Computed values

At the r2SCAN+rVV10 level, TlCuZrTeS2 (Cmcm) shows an ω_p of 0.82 eV, an rms band velocity at the Fermi level of 2.89 ×10⁵ m/s, a λ × ρ_0 of 225 ×10⁻¹⁶ Ω m², a min. plasma freq. of 0.28 eV, a plasma frequency along the direction where it is highest of 1.05 eV and a ρ × λ (best axis) of 155 ×10⁻¹⁶ Ω m².